Compound  Symmetry  Case  Method  Result
Mg3Sr2O5  Immm, #71  -  PET-OMat-S (machine-learned potential)  lowest zone-centre optic mode frequency (negative when imaginary) -134.9 cm^-1
GeSiC2  P-6m2  -  HSE06+D3(BJ)  computed lowest direct band-gap energy E_dir 2.432 eV
Ni3PtO6  R3, #146  +3% biaxial strain in the (0001) plane, other dimensions held  PBEsol  maximum site-projected spin moment 1.306 μB; energy relative to the unstrained structure 26.15 meV/atom; average of the two in-plane principal stresses (tension taken as positive) 13.73 GPa
Sr2ZnTe2F2  P-4m2  -  G0W0+BSE  refractive index at λ = 589 nm from the Bethe–Salpeter equation 2.458
MnEuSbF  Pmmn, #59  at 4.5 GPa  r2SCAN  maximum site-projected spin moment 6.758 μB
B5N2P2As  I-4m2, #119  at 2.5 GPa  PBEsol  volume 9 Å3/atom
AgAuPdCa  I-4m2, #119  -  PBEsol  mean ρ_0 × λ over crystal directions 15.19 10⁻¹⁶ Ω m²; resistivity–mean free path product in the basal plane 16.78 10⁻¹⁶ Ω m²; ρλ along the c-axis 12.77 10⁻¹⁶ Ω m²; Poisson's ratio (Voigt–Reuss–Hill average) 0.330; longitudinal sound velocity v_l (polycrystalline) 3.809 km s⁻¹; v_t (polycrystal) 1.919 km s⁻¹
In2AlPTe3  Cm  -  r2SCAN  average distance d_avg from In to the 4 nearest atoms 2.754 Å